Calculated properties

tetragonal La₄SnS₃ in I4/mmm, no. 139
functional: r2SCAN+rVV10
field gradient Vzz (Sn): -3.05 ×10²¹ V/m²
field gradient's asymmetry (Sn): 0.00

monoclinic TmMoO₄Cl in C2/m, no. 12
functional: r2SCAN
field gradient Vzz (Mo): 7.71 ×10²¹ V/m²
field gradient's asymmetry (Mo): 0.09
quadrupole coupling size (Mo): 4.10 MHz
highest NQR line (Mo): 1.23 MHz
field gradient Vzz (Cl): 4.25 ×10²¹ V/m²
field gradient's asymmetry (Cl): 0.46

HfPoSe4 in P2/m
functional: r2SCAN+rVV10
field gradient Vzz (Hf): -3.88 ×10²¹ V/m²
field gradient's asymmetry (Hf): 0.04
quadrupole coupling size (Hf): 316 MHz
highest NQR line (Hf): 67.8 MHz
field gradient Vzz (Po): 17.6 ×10²¹ V/m²
field gradient's asymmetry (Po): 0.14

monoclinic Sr₂Ni₂Sn₂N in C2/m, no. 12
functional: r2SCAN
field gradient Vzz (Sr): 3.87 ×10²¹ V/m²
field gradient's asymmetry (Sr): 0.15
quadrupole coupling size (Sr): 28.6 MHz
highest NQR line (Sr): 4.75 MHz
field gradient Vzz (Ni): 2.15 ×10²¹ V/m²
field gradient's asymmetry (Ni): 0.84